First-principles data

## Pb4Bi2O (space group I4/mmm)
vdW-DF-cx results
V/N: 29.4 Å^3/atom